When HoTeO3Cl (space group Pnma) (at 600 kelvin) is calculated with r²SCAN, the phononic part of the thermal conductivity for heat flow along the crystallographic a axis is 0.52 W/(m·K), the b-direction phonon thermal conductivity k_ph is 1.5 W/(m·K) and the lattice thermal conductivity along the c axis is 0.95 W/(m·K). When La3BO3S3 (space group P-1) (at 600 kelvin) is calculated with r²SCAN, the phononic part of the thermal conductivity for heat flow along the crystallographic a axis is 1.6 W/(m·K), the b-direction phonon thermal conductivity k_ph is 1.3 W/(m·K) and the lattice thermal conductivity along the c axis is 1.5 W/(m·K). We ran r²SCAN+rVV10 on ordered Cd0.5Zn0.5Se (space group Pmn2_1) (at 300 kelvin) and found that its phononic part of the thermal conductivity for heat flow along the crystallographic a axis is 5.4 W/(m·K), its b-direction phonon thermal conductivity k_ph is 4.1 W/(m·K) and its lattice thermal conductivity along the c axis is 4.4 W/(m·K). When YVSe4 (space group P-1) (at 600 K) is calculated with r²SCAN+rVV10, the κ_lat is 0.81 W/(m·K), the phonon thermal conductivity of the isotopically pure crystal is 0.82 W/(m·K), the lattice thermal conductivity including grain-boundary scattering (100 nm grains) is 0.66 W/(m·K), the lattice thermal diffusivity is 0.55 mm²/s, the C_V/V is 1.48 MJ/(m³ K) and the anharmonic phonon line width in % of frequency (heat-capacity-weighted average) is 4.8. We ran r²SCAN+rVV10 on tetradymite-type Bi2TeSe2 (at 300 kelvin) and found that its κ_lat is 1.7 W/(m·K), its phonon thermal conductivity of the isotopically pure crystal is 1.7 W/(m·K), its lattice thermal conductivity including grain-boundary scattering (100 nm grains) is 1.3 W/(m·K), its lattice thermal diffusivity is 1.3 mm²/s, its C_V/V is 1.31 MJ/(m³ K) and its anharmonic phonon line width in % of frequency (heat-capacity-weighted average) is 3.4. Measurements on it find a thermal conductivity of 1.45 W/(m K) (n-type, conductivity 8.3e4 S/m). We ran r²SCAN on Ca3Pd2 intermetallic (space group R-3) (at 600 kelvin) (remark: metallic, and in good metals electrons carry most of the heat; by r2SCAN, their part is 36 W/(m K) at 300 K; the lattice part leaves out scattering by electrons, so may be too high) and found that its phononic part of the thermal conductivity for heat flow along the crystallographic a axis is 0.69 W/(m·K), its b-direction phonon thermal conductivity k_ph is 0.69 W/(m·K) and its lattice thermal conductivity along the c axis is 0.73 W/(m·K). We ran r²SCAN on the calcium iridium nitride Ca3IrN3 (space group Cmcm) (at 300 kelvin) and found that its phononic part of the thermal conductivity for heat flow along the crystallographic a axis is 5.1 W/(m·K), its b-direction phonon thermal conductivity k_ph is 5.2 W/(m·K) and its lattice thermal conductivity along the c axis is 7.3 W/(m·K). We ran r²SCAN on ordered Hf0.5Zr0.5O2 (space group I4_1md) (at 300 kelvin) and found that its κ_lat is 15 W/(m·K), its phonon thermal conductivity of the isotopically pure crystal is 15 W/(m·K), its lattice thermal conductivity including grain-boundary scattering (100 nm grains) is 9.3 W/(m·K), its lattice thermal diffusivity is 6.0 mm²/s, its C_V/V is 2.52 MJ/(m³ K) and its anharmonic phonon line width in % of frequency (heat-capacity-weighted average) is 1.7. When HgGa4Sb4Te (space group R3m) (at 600 K) is calculated with r²SCAN+rVV10, the phononic part of the thermal conductivity for heat flow along the crystallographic a axis is 1.8 W/(m·K), the b-direction phonon thermal conductivity k_ph is 1.8 W/(m·K) and the lattice thermal conductivity along the c axis is 0.50 W/(m·K). We ran r²SCAN+rVV10 on the lead bismuth telluride PbBi6Te10 (space group R-3m) (at 300 kelvin) and found that its κ_lat is 1.2 W/(m·K), its phonon thermal conductivity of the isotopically pure crystal is 1.2 W/(m·K), its lattice thermal conductivity including grain-boundary scattering (100 nm grains) is 0.97 W/(m·K), its lattice thermal diffusivity is 1.0 mm²/s, its C_V/V is 1.17 MJ/(m³ K) and its anharmonic phonon line width in % of frequency (heat-capacity-weighted average) is 2.4. We ran r²SCAN+rVV10 on PtNb2Se2S4 (space group C2/m) (at 300 kelvin) (remark: metallic, and in good metals electrons carry most of the heat; the lattice part leaves out scattering by electrons, so may be too high) and found that its κ_lat is 15 W/(m·K), its phonon thermal conductivity of the isotopically pure crystal is 15 W/(m·K), its lattice thermal conductivity including grain-boundary scattering (100 nm grains) is 7.9 W/(m·K), its lattice thermal diffusivity is 8.3 mm²/s, its C_V/V is 1.83 MJ/(m³ K) and its anharmonic phonon line width in % of frequency (heat-capacity-weighted average) is 0.75. When the lanthanum zirconium oxide La4Zr3O12 (space group P-1) (at 600 kelvin) is calculated with r²SCAN, the κ_lat is 2.5 W/(m·K), the phonon thermal conductivity of the isotopically pure crystal is 2.5 W/(m·K), the lattice thermal conductivity including grain-boundary scattering (100 nm grains) is 2.1 W/(m·K), the lattice thermal diffusivity is 0.97 mm²/s, the C_V/V is 2.61 MJ/(m³ K) and the anharmonic phonon line width in % of frequency (heat-capacity-weighted average) is 5.7. When Cu2FeSnS4 (space group P-42m) (at 300 K) is calculated with r²SCAN, the phononic part of the thermal conductivity for heat flow along the crystallographic a axis is 9.4 W/(m·K), the b-direction phonon thermal conductivity k_ph is 9.4 W/(m·K) and the lattice thermal conductivity along the c axis is 9.1 W/(m·K). We ran r²SCAN on ordered Na1.5Li0.5PbO3 (space group C2/m) (at 300 kelvin) and found that its phononic part of the thermal conductivity for heat flow along the crystallographic a axis is 2.6 W/(m·K), its b-direction phonon thermal conductivity k_ph is 2.5 W/(m·K) and its lattice thermal conductivity along the c axis is 2.1 W/(m·K). We ran r²SCAN+U on GeVO4 (space group I4_1md) (at 300 kelvin) and found that its phononic part of the thermal conductivity for heat flow along the crystallographic a axis is 17 W/(m·K), its b-direction phonon thermal conductivity k_ph is 17 W/(m·K) and its lattice thermal conductivity along the c axis is 22 W/(m·K). We ran r²SCAN+U on the scandium chromium vanadium oxide ScCr2VO6 (space group R3) (at 300 kelvin) and found that its κ_lat is 19 W/(m·K), its phonon thermal conductivity of the isotopically pure crystal is 19 W/(m·K), its lattice thermal conductivity including grain-boundary scattering (100 nm grains) is 11 W/(m·K), its lattice thermal diffusivity is 6.5 mm²/s, its C_V/V is 2.97 MJ/(m³ K) and its anharmonic phonon line width in % of frequency (heat-capacity-weighted average) is 0.96.